DFT results

r²SCAN gives Sc2CoAl4Si2 in No. 139 a density of 3.52 g/cm3, a formation energy with respect to competing phases of -10 meV/atom, an atomization energy per atom of 4.64 eV atom⁻¹ and a N(E_F) of 0.23 per eV per atom. PBE predicts that K3TaTe4 in P-421c has a density of 4.10 g/cm3 and an atomization energy per atom of 3.34 eV atom⁻¹. r2SCAN+rVV10 gives KBiPtHfO6 in No. 146 a density of 9.20 g/cm3 and an atomization energy per atom of 5.29 eV atom⁻¹. r²SCAN gives CoCuAl6 in No. 26 a density of 4.04 g/cm3, an atomization energy per atom of 4.00 eV atom⁻¹ and a N(E_F) of 0.275 per eV per atom.